DFT results

reaction Ni(C<sub>2</sub>H<sub>4</sub>)(g) → Ni(g) + C<sub>2</sub>H<sub>4</sub>(g)
functional: r2SCAN-D4//ωB97X-D3(BJ)
remark: not checked against measurements; an electronic state is unsure
0 K bond dissociation energy: 1.55 eV

Ru(0001), with a quarter layer of O in hcp hollows (2×2), O atom (in CO; bonded to C) of the adsorbed product of the step Ru(dmbd)(CO)3 → Ru(dmbd)(CO)2* + CO* (dmbd = 2,3-dimethylbutadiene), coverage 0.99 per nm²
functional: r2SCAN ΔSCF on r2SCAN+rVV10 geometries
remark: not checked against measurements; the product may have lower forms
ΔE<sub>B</sub>(O 1s) with Φ of the adsorbate-free surface added, referenced to the O site bonded to C in gaseous Ru(2,3-dimethylbutadiene)(CO)<sub>3</sub>: -2.03 eV
initial-state part of the O 1s shift (relative to O bonded to C in gaseous Ru(dmbd)(CO)3, after adding the adsorbate-free surface's work function): 0.36 eV
final-state (screening) part of the O 1s shift (relative to O bonded to C in gaseous Ru(dmbd)(CO)3, after adding the adsorbate-free surface's work function): -2.39 eV

F on O's site in amorphous In-Ga oxide (In:Ga = 1:1), mean over 7 sites with 1 In + 2 Ga around the replaced O
functional: HSE06 hybrid DFT
remark: a learned potential made the glass; not checked against measurements; some sites trap no further electrons; some of its traps are shallow in r2SCAN, and may ionise in a larger cell
E<sub>CBM</sub> - E(1+/1-): -0.83 eV

Y,Nb-codoped polar orthorhombic ZrO<sub>2</sub> (Pca2₁) with 6.25% Y and 6.25% Nb on the cation sites, biaxially strained (-2%) (001) film, single Zr<sub>28</sub>Y<sub>2</sub>Nb<sub>2</sub>O<sub>64</sub> SQS, coherent polarization reversal, O-crossing path through Pbcm (cation planes traversed)
functional: HSE06 on r2SCAN+rVV10 geometries
calculated E<sub>gap</sub> (at the transition state): 4.76 eV